We ran DFT (r2SCAN) on LiTiVSe4 [Cm] and found that its ⟨V_Bader⟩(Li) is 3.8 Å³, its ⟨V_Bader⟩(Ti) is 9.6 Å³, its ⟨V_Bader⟩(V) is 10.5 Å³ and its ⟨V_Bader⟩(Se) is 30.6 Å³.
We ran DFT (r2SCAN) on ruthenium monosilicide [Pnma, No. 62] and found that its ⟨V_Bader⟩(Ru) is 16.1 Å³ and its ⟨V_Bader⟩(Si) is 10.8 Å³.
When Er1 Ni1 P1 [P6_3/mmc, No. 194] is calculated with DFT (r2SCAN), the ⟨V_Bader⟩(Er) is 14.6 Å³, the ⟨V_Bader⟩(Ni) is 14.6 Å³ and the ⟨V_Bader⟩(P) is 19.8 Å³.
When La3PdIn5 [P-62m] is calculated with DFT (r2SCAN), the ⟨V_Bader⟩(La) is 24.9 Å³, the ⟨V_Bader⟩(Pd) is 24.7 Å³ and the ⟨V_Bader⟩(In) is 28.8 Å³.
When Cu1 Pd14 W1 [P4/mmm, No. 123] is calculated with DFT (r2SCAN), the ⟨V_Bader⟩(W) is 13.4 Å³, the ⟨V_Bader⟩(Pd) is 15.1 Å³ and the ⟨V_Bader⟩(Cu) is 11.2 Å³.
When CoNiRhPt [I-4m2] is calculated with DFT (r2SCAN), the ⟨V_Bader⟩(Co) is 9.9 Å³, the ⟨V_Bader⟩(Ni) is 10.3 Å³, the ⟨V_Bader⟩(Rh) is 14.5 Å³ and the ⟨V_Bader⟩(Pt) is 17.0 Å³.
When Y3ZnAl3 [C2/m] is calculated with DFT (r2SCAN), the ⟨V_Bader⟩(Y) is 18.3 Å³, the ⟨V_Bader⟩(Zn) is 25.5 Å³ and the ⟨V_Bader⟩(Al) is 27.5 Å³.
When BaPd2Au10 [Fmmm] is calculated with DFT (r2SCAN), the ⟨V_Bader⟩(Ba) is 23.0 Å³, the ⟨V_Bader⟩(Pd) is 16.0 Å³ and the ⟨V_Bader⟩(Au) is 19.5 Å³.
When Al1 Ca1 Ga1 Zn2 [Imm2, No. 44] is calculated with DFT (r2SCAN), the ⟨V_Bader⟩(Ca) is 14.3 Å³, the ⟨V_Bader⟩(Zn) is 20.4 Å³, the ⟨V_Bader⟩(Ga) is 25.6 Å³ and the ⟨V_Bader⟩(Al) is 13.4 Å³.
When Mg8Rh2Ag [Cmmm] is calculated with DFT (r2SCAN), the ⟨V_Bader⟩(Mg) is 7.7 Å³, the ⟨V_Bader⟩(Rh) is 48.1 Å³ and the ⟨V_Bader⟩(Ag) is 49.6 Å³.
When Eu3 F2 K9 O32 Si12 [P-1, No. 2] is calculated with DFT (r2SCAN), the ⟨V_Bader⟩(K) is 20.6 Å³, the ⟨V_Bader⟩(Eu) is 15.4 Å³, the ⟨V_Bader⟩(Si) is 2.8 Å³, the ⟨V_Bader⟩(O) is 17.5 Å³ and the ⟨V_Bader⟩(F) is 20.5 Å³.
When La4RhPt [C2/c] is calculated with DFT (r2SCAN), the ⟨V_Bader⟩(La) is 29.7 Å³, the ⟨V_Bader⟩(Rh) is 34.3 Å³ and the ⟨V_Bader⟩(Pt) is 37.2 Å³.